r2SCAN meta-GGA gives a hydrogen interstitial in lead zirconate (space group Pbam, no. 55) a distance from the H atom to its nearest neighbour, O (charge +1) of 0.97 Å and a distance from the H atom to its nearest neighbour, O (charge -1) of 2.17 Å.